- HBr/TiO2(110) (rutile, 7.8 molecules nm⁻² adsorbed on the clean surface), periodic surface cell, 1.15 nm² in area: r²SCAN+rVV10 (remark: sensitive to the slab's thickness) no. of broken back bonds (whole cell) 0.0
- initially bare α-Al2O3(0001), after replacing 2.9 O per nm² by 2 F each, 1.37 nm² cell: r²SCAN+rVV10 no. of broken back bonds (whole cell) 0.0
- Cl-adsorbed Mo(110) (θ = 14.3 Cl/nm², initially adsorbate-free surface), periodic surface cell, 0.84 nm² in area: r²SCAN+rVV10 (remark: a rebuilt layer, which a real surface needn't reach) no. of broken back bonds (whole cell) 6
- H-adsorbed Ni(111) (θ = 14.4 H/nm², initially adsorbate-free surface), periodic surface cell, 0.62 nm² in area: r²SCAN+rVV10 no. of broken back bonds (whole cell) 0.0
- GaAs(110) + 8.9 Cl/nm² (adsorbed on the bare surface), periodic surface cell, 1.35 nm² in area: r²SCAN+rVV10 (remark: a rebuilt layer, which a real surface needn't reach) no. of broken back bonds (whole cell) 14
- AlN(10-10), with one OH on each top Al and one H on each top N, after adsorbing 4.3 HF per nm², 0.93 nm² cell: r²SCAN+rVV10 (remark: a rebuilt layer, which a real surface needn't reach; the starting surface has a lower form) no. of broken back bonds (whole cell) 14
- Si(111):H with one H on every top-layer Si atom, after uptake of 3.5 HCl per nm², periodic surface cell, 1.15 nm² in area: r²SCAN+rVV10 (remark: a rebuilt layer, which a real surface needn't reach) no. of broken back bonds (whole cell) 5
- NiAl(110) + 4.3 H/nm² (adsorbed on the bare surface), periodic surface cell, 0.92 nm² in area: r²SCAN+rVV10 no. of broken back bonds (whole cell) 0.0
- TiN(100) + 1.4 O/nm² (adsorbed on the bare surface), periodic surface cell, 0.71 nm² in area: r²SCAN+rVV10 (remark: a rebuilt layer, which a real surface needn't reach) no. of broken back bonds (whole cell) 1
- H-adsorbed Ir(100) (θ = 10.2 H/nm², initially adsorbate-free surface), periodic surface cell, 1.18 nm² in area: r²SCAN+rVV10 no. of broken back bonds (whole cell) 0.0
- reorganized amorphous Si3N4 surface with NH2 and NH terminations after HF adsorption to a coverage of 3.4 nm⁻², periodic surface cell, 1.16 nm² in area: r²SCAN+rVV10 (remark: a rebuilt layer, which a real surface needn't reach; one patch of a glass that a learned potential made) no. of broken back bonds (whole cell) 5
- rearranged amorphous SiO2 surface with free OH at an adsorbed HCl coverage of 2.8 nm⁻², periodic surface cell, 1.45 nm² in area: r²SCAN+rVV10 (remark: a rebuilt layer, which a real surface needn't reach; one patch of a glass that a learned potential made) no. of broken back bonds (whole cell) 3
- w-ZnO(10-10) (wurtzite) following HBr adsorption on the clean surface to θ = 4.5 nm⁻², periodic surface cell, 1.34 nm² in area: r²SCAN+rVV10 no. of broken back bonds (whole cell) 0.0
- surface-hydroxylated hexagonal La2O3(0001) with a rearranged, OH-bearing structure, after replacement of 2.5 × 10¹⁴ OH/cm² with F, periodic surface cell, 1.20 nm² in area: r²SCAN+rVV10 no. of broken back bonds (whole cell) 0.0
- initially unpassivated, dimerized germanium (100) in the buckled p(2×2) structure, after taking up 3.1 HCl per nm² by adsorption, periodic surface cell, 1.28 nm² in area: r²SCAN+rVV10 no. of broken back bonds (whole cell) 0.0
- initially clean bixbyite In2O3(111) with 3.4 O atoms per nm² each replaced by 2 Br, periodic surface cell, 1.78 nm² in area: r²SCAN+rVV10 (remark: a rebuilt layer, which a real surface needn't reach) no. of broken back bonds (whole cell) 1
- N-adsorbed Ru(0001) (θ = 11.9 N/nm², initially adsorbate-free surface), periodic surface cell, 0.76 nm² in area: r²SCAN+rVV10 (remark: a rebuilt layer, which a real surface needn't reach) no. of broken back bonds (whole cell) 6
- H-adsorbed Al(100) (θ = 3.1 H/nm², initially adsorbate-free surface), periodic surface cell, 1.27 nm² in area: r²SCAN+rVV10 no. of broken back bonds (whole cell) 0.0
- 2×1-reconstructed Si0.5Ge0.5(100) surface, one H on each dimer atom, after it has adsorbed 3.3 HF per nm², periodic surface cell, 1.23 nm² in area: r²SCAN+rVV10 (remark: a rebuilt layer, which a real surface needn't reach; one random arrangement of the alloy) no. of broken back bonds (whole cell) 5
- 4H-SiC(0001), with one H on each top Si atom, after replacing 3.1 H per nm² by F, periodic surface cell, 0.98 nm² in area: r²SCAN+rVV10 (remark: on the hexagonally stacked one of this polytype's two terraces) no. of broken back bonds (whole cell) 0.0
- initially bare amorphous HfO2, after adsorbing 10.0 HCl per nm², 1.20 nm² cell: r²SCAN+rVV10 (remark: a rebuilt layer, which a real surface needn't reach; one patch of a glass that a learned potential made) no. of broken back bonds (whole cell) 10
- H-adsorbed W(110) (θ = 4.7 H/nm², initially adsorbate-free surface), periodic surface cell, 0.85 nm² in area: r²SCAN+rVV10 no. of broken back bonds (whole cell) 0.0
- initially bare RuAl(110), after adsorbing 8.0 S per nm², 1.00 nm² cell: r²SCAN+rVV10 (remark: r2SCAN+rVV10's magnetism here may be an artefact) no. of broken back bonds (whole cell) 0.0
- H-adsorbed Rh(111) (θ = 4.0 H/nm², initially adsorbate-free surface), periodic surface cell, 0.75 nm² in area: r²SCAN+rVV10 (remark: r2SCAN+rVV10's magnetism here may be an artefact) no. of broken back bonds (whole cell) 0.0
- O-doped monolayer MoS2, O substituting for S at 5.7 nm⁻², periodic surface cell, 1.40 nm² in area: r²SCAN+rVV10 no. of broken back bonds (whole cell) 0.0
- HCl/SnO2(110) (rutile, 3.1 molecules nm⁻² adsorbed on the clean surface), periodic surface cell, 1.29 nm² in area: r²SCAN+rVV10 (remark: sensitive to the slab's thickness) no. of broken back bonds (whole cell) 0.0
- Br-adsorbed Cu(110) (θ = 1.4 Br/nm², initially adsorbate-free surface), periodic surface cell, 0.72 nm² in area: r²SCAN+rVV10 no. of broken back bonds (whole cell) 0.0
- InP(110) + 12.2 Cl/nm² (adsorbed on the bare surface), periodic surface cell, 1.47 nm² in area: r²SCAN+rVV10 (remark: a rebuilt layer, which a real surface needn't reach) no. of broken back bonds (whole cell) 16
- HF-adsorbed GaN(10-10) (surface density 4.1 HF nm⁻², no preadsorbed species), periodic surface cell, 0.99 nm² in area: r²SCAN+rVV10 no. of broken back bonds (whole cell) 0.0